DFT results

Q: What does HISS give for Sb substituting for P (Sb<sub>P</sub>) in ZnFePO<sub>5</sub> [#2] (1/4 substitution)?
A: The calculated energy separation between the highest filled and lowest empty states is 4.508 eV, the total spin magnetic moment of the cell is 0.000 μ_B and the max. atomic spin moment m<sub>s</sub> is 4.190 μ_B.

Q: What does HSE06+D3(BJ) give for a neutral In vacancy (site 7 of 7) in In7GaSe8 [P3m1] (48-atom cell)?
A: The calculated energy separation between the highest filled and lowest empty states is 0.000 eV.

Task: estimate the HISS result for a neutral missing At atom (v<sub>At</sub>) (next to 1 Mg and 2 Sn) in a sheet of MgSnAt<sub>4</sub> (calculated in a cell of 36 atoms).
Answer: calculated energy separation between the highest filled and lowest empty states 1.054 eV, total spin magnetic moment of the cell 1 μ_B and max. atomic spin moment m<sub>s</sub> 0.239 μ_B

Q: What does TM give for N substituting for P (next to 1 Al and 3 Ga) in Ga4AlP2Sb3 [Cm] (1 in 6)?
A: The calculated energy separation between the highest filled and lowest empty states is 0.000 eV.

Task: estimate the PBEsol result for Sb substituting for S (Sb<sub>S</sub>) (next to 3 Zr) in HfZrSSe<sub>3</sub> [#156] (1/6 substitution).
Answer: calculated energy separation between the highest filled and lowest empty states 0.000 eV

Task: estimate the HSE06 result for As substituting for Te (As<sub>Te</sub>) (site 1 of 3) in CuHg<sub>2</sub>AlTe<sub>4</sub> [#31] (12.5% As-doped) (remark: doubtful: the run may have ended in a false, metastable or unconverged electronic or spin state).
Answer: calculated energy separation between the highest filled and lowest empty states 0.000 eV

Task: estimate the PBEsol+D3 result for Ga substituting for In (Ga<sub>In</sub>) in In<sub>2</sub>Bi<sub>2</sub>Se<sub>5</sub> [#164] (1/14 substitution).
Answer: calculated energy separation between the highest filled and lowest empty states 0.000 eV

Q: What does HSE06 give for a neutral missing B atom (v<sub>B</sub>) (site 3 of 3) in rhombohedral Fe<sub>3</sub>B<sub>7</sub>O<sub>13</sub>Cl (calculated in a cell of 48 atoms)?
A: The calculated energy separation between the highest filled and lowest empty states is 1.579 eV, the total spin magnetic moment of the cell is 27 μ_B and the max. atomic spin moment m<sub>s</sub> is 3.906 μ_B.

Task: estimate the HSE06 result for a neutral N interstitial in AlB2N3 [Pm] (48-atom cell).
Answer: calculated energy separation between the highest filled and lowest empty states 2.558 eV, total spin magnetic moment of the cell 1 μ_B and max. atomic spin moment m<sub>s</sub> 0.416 μ_B

Q: What does PBEsol give for a neutral missing Ga atom (v<sub>Ga</sub>) (site 4 of 4) in In<sub>3</sub>Ga<sub>4</sub>PAs<sub>6</sub> [#1] (calculated in a cell of 28 atoms)?
A: The calculated energy separation between the highest filled and lowest empty states is 0.000 eV.

Q: What does LDA give for I substituting for Se (site 1 of 2) in Hg2Zn3S3Se2 [R3m] (1 in 8)?
A: The calculated energy separation between the highest filled and lowest empty states is 0.000 eV.

Q: What does r2SCAN+D3(BJ) give for Sn substituting for P (Sn<sub>P</sub>) (next to 2 Nb and 4 Ta) in TaNbAsP [#1] (1/12 substitution)?
A: The calculated energy separation between the highest filled and lowest empty states is 0.000 eV.

Task: estimate the r2SCAN result for BaCaAu<sub>2</sub>Sb<sub>2</sub> [#164].
Answer: calculated energy separation between the highest filled and lowest empty states 0.000 eV

Task: estimate the DD-RSH-CAM+SOC result for neutral Te on the Se site (Te<sub>Se</sub>) (site 1 of 3) in Pb<sub>6</sub>SSe<sub>3</sub>Te<sub>2</sub> [#99] (calculated in a cell of 24 atoms).
Answer: calculated energy separation between the highest filled and lowest empty states 0.105 eV

Task: estimate the r2SCAN result for Ga substituting for Mg (Ga<sub>Mg</sub>) in beta-Mg<sub>2</sub>Si (1/16 substitution).
Answer: calculated energy separation between the highest filled and lowest empty states 0.000 eV

Q: What does PBEsol give for Sc substituting for Y in La5Y3Sb8 [R-3m] (1 in 6)?
A: The calculated energy separation between the highest filled and lowest empty states is 0.000 eV.

Q: What does r2SCAN give for SnGe<sub>10</sub>Si [#156]?
A: The calculated energy separation between the highest filled and lowest empty states is 0.000 eV.

Task: estimate the DD-RSH-CAM result for a neutral Ga vacancy (site 2 of 3) in In4Ga3AlP8 [Pm] (32-atom cell).
Answer: calculated energy separation between the highest filled and lowest empty states 0.000 eV

Q: What does HSE06 give for Ce substituting for Pu (Ce<sub>Pu</sub>) in Na<sub>3</sub>PuO<sub>4</sub> [#69] (1/4 substitution)?
A: The calculated energy separation between the highest filled and lowest empty states is 1.134 eV, the total spin magnetic moment of the cell is 8 μ_B and the max. atomic spin moment m<sub>s</sub> is 3.276 μ_B.

Q: What does HSE06 give for Si substituting for N (Si<sub>N</sub>) in In<sub>4</sub>NAs<sub>3</sub> [#115] (1/4 substitution)?
A: The calculated energy separation between the highest filled and lowest empty states is 0.000 eV.

Q: What does DD-RSH-CAM give for vanadium substituting for Zr in ZrGe<sub>2</sub>O<sub>6</sub> [#15] (1/4 substitution)?
A: The calculated energy separation between the highest filled and lowest empty states is 6.302 eV, the total spin magnetic moment of the cell is 1 μ_B and the max. atomic spin moment m<sub>s</sub> is 0.864 μ_B.

Task: estimate the vdW-DF2 result for Bi substituting for Mo (site 2 of 2) in Zn3Mo2O9 [P21/m] (1 in 4).
Answer: calculated energy separation between the highest filled and lowest empty states 0.000 eV

Task: estimate the vdW-DF3-opt2 result for Cd<sub>3</sub>ZnO<sub>4</sub> [#65].
Answer: calculated energy separation between the highest filled and lowest empty states 0.000 eV

Task: estimate the r2SCAN+D3(BJ) result for Cl substituting for I (Cl<sub>I</sub>) (site 3 of 3) in Ti<sub>2</sub>BrI<sub>5</sub> [#38] (1/20 substitution) (remark: doubtful).
Answer: calculated energy separation between the highest filled and lowest empty states 0.150 eV

Task: estimate the BEEF-vdW result for a neutral Sn interstitial (Sn<sub>i</sub>) in Sr<sub>5</sub>Sn<sub>3</sub> [#69] (calculated in a cell of 32 atoms).
Answer: calculated energy separation between the highest filled and lowest empty states 0.000 eV

Task: estimate the LDA result for a neutral missing As atom (v<sub>As</sub>) (site 1 of 4) in In<sub>4</sub>Al<sub>3</sub>As<sub>4</sub>Sb<sub>3</sub> [#160] (calculated in a cell of 42 atoms).
Answer: calculated energy separation between the highest filled and lowest empty states 0.000 eV

Task: estimate the HSE06 result for a neutral missing C atom (v<sub>C</sub>) in CdNiC<sub>2</sub>O<sub>6</sub> [#148] (calculated in a cell of 40 atoms).
Answer: calculated energy separation between the highest filled and lowest empty states 0.116 eV, total spin magnetic moment of the cell 10 μ_B and max. atomic spin moment m<sub>s</sub> 1.772 μ_B

Task: estimate the SG4 result for Cd substituting for Li (Cd<sub>Li</sub>) (13-fold site) in Li<sub>2</sub>Sb [#159] (1/36 substitution).
Answer: calculated energy separation between the highest filled and lowest empty states 0.000 eV

Q: What does BLYP give for the neutral H interstitial (H<sub>i</sub>) in CsGeO<sub>6</sub>I [#149] (calculated in a cell of 27 atoms)?
A: The calculated energy separation between the highest filled and lowest empty states is 0.298 eV.

Task: estimate the PBEsol result for a Cl substitutional on Te in Cu2HgSnTe4 [I-42m, tetragonal] (sublattice concentration 1/16).
Answer: calculated energy separation between the highest filled and lowest empty states 0.000 eV

Q: What does HSE06 give for a neutral Cu interstitial in In6ReO12 [R-3] (38-atom cell)?
A: The calculated energy separation between the highest filled and lowest empty states is 1.116 eV, the total spin magnetic moment of the cell is 3 μ_B and the max. atomic spin moment m<sub>s</sub> is 1.787 μ_B.

Q: What does r2SCAN give for a neutral missing Se atom (v<sub>Se</sub>) in a sheet of Hf<sub>3</sub>S<sub>2</sub>SeTe<sub>3</sub> (calculated in a cell of 36 atoms)?
A: The calculated energy separation between the highest filled and lowest empty states is 0.000 eV.